compound & space group & case & functional & remark & formation energy E_f [eV] \\
\hline
TiNbWN₃ & P6̄ & neutral vacancy on the W sublattice, 36-atom supercell, elemental reference states & r²SCAN & - & 2.38 \\
Hf₃Pt₂PdZnIn₂ & Cm & neutral Pd antisite on the Hf site (6-fold site), 27-atom supercell, elemental reference states & MACE-MPA-0 (machine-learned potential) & doubtful: a label or description may not fit the structure that was computed & 1.09 \\
Cd₃Zn₄Se₇ & R3 & neutral O interstitial defect, 28-atom supercell, elemental reference states & mBEEF & doubtful: it includes the strain energy of another functional's geometry & -0.20 \\
MgZn₅S₅Se & P3m1 & neutral vacancy on the Zn sublattice (site 5 of 5), 36-atom supercell, elemental reference states & GGA-PBEsol & - & 4.20 \\
Ni₆InSb & P6̄m2 & neutral In antisite on the Ni site (site 2 of 2), 24-atom supercell, elemental reference states & r²SCAN & - & 1.18 \\
Hf₃Si & I4/mmm & neutral vacancy on the Hf sublattice (site 2 of 2), Hf-rich environment, 36 atoms per supercell & optPBE-vdW & doubtful & 1.01 \\
Sr2AgCuAs2 & P-6m2 & neutral As vacancy (next to 3 Cu), 24-atom cell, from the pure elements & MACE-MPA-0+D3(BJ) (machine-learned potential) & - & 3.70 \\
ordered Sn₀.₆Ge₀.₄ & Cm & neutral vacancy on the Sn sublattice (site 1 of 6), Ge-rich environment, 30 atoms per supercell & PET-MAD-S 1.6 (machine-learned potential) & - & 1.69 \\
Rh3Zn & I4/mmm & neutral Zn vacancy, 32-atom cell, Zn-rich & r²SCAN & - & 2.54 \\
CaFe₄Al₈ & I4/mmm & neutral vacancy on the Al sublattice (10-fold site), 26-atom supercell, elemental reference states & MACE-MPA-0 (machine-learned potential) & - & 2.16 \\
PdNi₂Ge₄ & R3̄m & neutral vacancy on the Ge sublattice (6-fold site), 28-atom supercell, elemental reference states & N12 & doubtful: it includes the strain energy of another functional's geometry & 2.10 \\
MgCd2HgS4 & P3m1 & neutral Mg vacancy, 32-atom cell, from the pure elements & PET-OMat-S (machine-learned potential) & - & 5.34 \\
CsUTiTe₅ & Pmma & neutral vacancy on the Te sublattice (4-fold site), 32-atom supercell, elemental reference states & MACE-MPA-0 (machine-learned potential) & - & 1.00 \\
TiCu₂Al & P4mm & neutral vacancy on the Cu sublattice (next to 1 Al, 4 Cu and 4 Ti), 48-atom supercell, elemental reference states & r²SCAN & doubtful & 1.32 \\
ScMnAl & Imma & neutral Mn antisite on the Al site, 36-atom supercell, elemental reference states & HSE & doubtful: it includes the strain energy of another functional's geometry & -16.21 \\
CaIn₆Sn & P4/mmm & neutral vacancy on the In sublattice (site 1 of 2), 32-atom supercell, elemental reference states & HSE & doubtful: it includes the strain energy of another functional's geometry & 0.62 \\
MnPd9Ga2 & P4/mmm & neutral Mn-on-Pd antisite (site 2 of 4), 48-atom cell, from the pure elements & PET-OMat-S (machine-learned potential) & not the ground state & -0.36 \\
Ca₂Pd₂Cu & Immm & neutral vacancy on the Pd sublattice, 30-atom supercell, elemental reference states & HSE & doubtful: it includes the strain energy of another functional's geometry & 1.99 \\
Mo₄S₄Se₃Te & Cm & neutral Te self-interstitial, 24-atom supercell, elemental reference states & LDA & doubtful: it includes the strain energy of another functional's geometry & 2.19 \\
TlCdAsBr6 & P312 & neutral O interstitial, 27-atom cell, from the pure elements & MACE-MPA-0+D3(BJ) (machine-learned potential) & - & -0.10 \\
Y₃AlN & Cmcm & neutral vacancy on the Y sublattice (15-fold site), 30-atom supercell, elemental reference states & r2SCAN+SOC & - & 2.81 \\
Mn2FePt2Ni7 & Cmmm & neutral Ni vacancy (next to 4 Mn, 4 Ni and 4 Pt), 24-atom cell, from the pure elements & GGA-PBEsol & - & 1.78 \\
MgSe2 & R-3m & neutral Mg vacancy, 24-atom cell, Se-rich & PBEsol+D3 & doubtful: it includes the strain energy of another functional's geometry & 1.40 \\
ScIrAu2 & P4/mmm & neutral Au-on-Ir antisite, 32-atom cell, from the pure elements & GGA-PBEsol & - & 0.40 \\